Formula & Symmetry & System & Theory & Enthalpy referenced to the sphalerite-type structure [meV atom⁻¹] \\
\hline
2H-silicon carbide & - & pressurized to 10 GPa & CHGNet 0.3.0 (machine-learned potential) & 4.19 \\
SnGe & P63mc & at 6 GPa & revPBE & 14.78 \\
wurtzite Si$_{0.5}$Ge$_{0.5}$ & P6$_3$mc, hexagonal & pressurized to 4 GPa & PET-OMat-S (machine-learned potential) & 6.39 \\